Computed values

[MS-B86bl] CuPtAg4 in C2/m, no. 12 (remark: doubtful: it includes the strain energy of another functional's geometry): formation enthalpy = 0.05 eV/atom
[r2SCAN meta-GGA] CsK2TlCl4 in P2/m, no. 10: formation enthalpy = -1.96 eV/atom
[PBEsol+D3] CuSiAsTe in R3m, no. 160 (remark: doubtful: it includes the strain energy of another functional's geometry): formation enthalpy = 0.03 eV/atom
[SevenNet-0 (machine-learned potential)] ordered AuGaS0.5Se1.5 in C2, no. 5: formation enthalpy = -0.36 eV/atom
[DFT (PBEsol)] RuCuAl in I4mm, no. 107: formation enthalpy = -0.16 eV/atom
[PET-MAD-S 1.6 (machine-learned potential)] CaMgS2 in P4/mmm, no. 123: formation enthalpy = -2.02 eV/atom
[PET-OMat-S+D3(BJ) (machine-learned potential)] Hg7Se5Te2 in R3m, no. 160: formation enthalpy = -0.12 eV/atom
[DFT-LDA] NaLiSc2Te4 in I-4: formation enthalpy = -0.93 eV/atom